Computed values

Crystal; Space group; Method; Tuned SR EXX fraction [%]; Quadratic spread of the Wannier function used to tune the functional [Å²]
Ag2WSe4; I-42m; an optimally tuned hybrid (PBE-based); 23.2; 2.82
Sr3AlAs3; Cmce; an optimally tuned hybrid (PBE-based); 31.1; 3.60